Computed values

CdSb<sub>2</sub>Se<sub>2</sub>S<sub>2</sub> (C2/m), (10-2)-oriented surface
functional: r²SCAN+D4
E<sub>surf</sub>: 0.3 J/m2